According to r2SCAN+D3(BJ)-ATM, the neutral Na vacancy in AuNaO<sub>8</sub>S<sub>2</sub> (P2<sub>1</sub>/c) (48-atom supercell) has a net μ<sub>spin</sub> per cell of 0.997 μB and a maximum spin magnetic moment on a single atom of 0.050 μB.
At the PBEsol level, Ta at the vanadium position (site 2 of 2) in V-Mn-Ir compound V<sub>4</sub>MnIr<sub>5</sub> (P4/mmm) (with 12.5% tantalum) (remark: doubtful) shows a net μ<sub>spin</sub> per cell of 2.773 μB and a maximum spin magnetic moment on a single atom of 1.478 μB.
At the PBEsol level, Mn substituting for Li (6-fold site) in Li4HgP2 (R-3m) (1 in 16) shows a net μ<sub>spin</sub> per cell of 3.982 μB and a maximum spin magnetic moment on a single atom of 3.565 μB.
At the r2SCAN+rVV10 level, Co at the Ti position in rhombohedral barium titanate (sublattice concentration 1/9) shows a net μ<sub>spin</sub> per cell of 5 μB and a maximum spin magnetic moment on a single atom of 3.110 μB.
At the WC level, Pd substituting for Cu in MgCu2SiS4 (Pmn21) (1 in 8) shows a net μ<sub>spin</sub> per cell of 1 μB and a maximum spin magnetic moment on a single atom of 0.415 μB.
At the TASK level, neutral interstitial K in Br<sub>6</sub>KNaTe (P312) (27-atom supercell) shows a net μ<sub>spin</sub> per cell of 1 μB and a maximum spin magnetic moment on a single atom of 0.135 μB.
At the PBEsol level, F at the O position (site 4 of 4) in yttrium lutetium tantalum oxide (YLuTa<sub>2</sub>O<sub>8</sub>) (C2) (with 6.25% fluorine) shows a net μ<sub>spin</sub> per cell of 1 μB and a maximum spin magnetic moment on a single atom of 0.403 μB.
According to PBEsol, Sb at the Zn position (site 5 of 5) in Mg<sub>3</sub>S<sub>5</sub>Te<sub>3</sub>Zn<sub>5</sub> (P3m1) (sublattice concentration 1/15) has a net μ<sub>spin</sub> per cell of 0.948 μB and a maximum spin magnetic moment on a single atom of 0.318 μB.
At the HLE17 level, Zr at the Nb position in AsClNbO<sub>5</sub>Rb (P4/nmm) (sublattice concentration 1/4) shows a net μ<sub>spin</sub> per cell of 1.01 μB and a maximum spin magnetic moment on a single atom of 0.407 μB.
According to LDA, Sr at the Na position in H<sub>6</sub>Na<sub>2</sub>O<sub>6</sub>Pt (P-3) (with 25% strontium) has a net μ<sub>spin</sub> per cell of 1 μB and a maximum spin magnetic moment on a single atom of 0.455 μB.
At the r2SCAN level, vanadium at the Te position in a sheet of Se<sub>6</sub>TeTi<sub>2</sub> (sublattice concentration 1/5) shows a net μ<sub>spin</sub> per cell of 1 μB and a maximum spin magnetic moment on a single atom of 1.414 μB.
According to PBEsol, H at the O position (site 1 of 2) in Al<sub>2</sub>O<sub>3</sub> (alumina) (Pbcn) (sublattice concentration 1/24) has a net μ<sub>spin</sub> per cell of 1 μB and a maximum spin magnetic moment on a single atom of 0.066 μB.